Simulation summary

a mean-field microkinetic model on rev-vdW-DF2 (worse than guessing on published processes) gives thermal atomic layer deposition of TiSi2 from TiBr4 and then SiH3N(CH3)2 on the silicon-terminated C54-TiSi2(111) surface (doses: 10 Pa for 2 s then 100 Pa for 10 s, with 5 s purges) (remark: this model missed its lab check; some by-products' volatility is assumed; saturation is unsure, as dense layers rebuild the surface; no growth of TiSi2, with solid C favoured; that may be false, as this functional puts deposition too far uphill) a net Si growth per cycle at 200 °C of 0.00 atoms/nm², a net Ti growth per cycle at 200 °C of 0.00 atoms/nm², a net Si growth per cycle at 300 °C of 0.00 atoms/nm², a net Ti growth per cycle at 300 °C of 0.00 atoms/nm², a net Si growth per cycle at 400 °C of 0.10 atoms/nm² and a net Ti growth per cycle at 400 °C of 0.051 atoms/nm².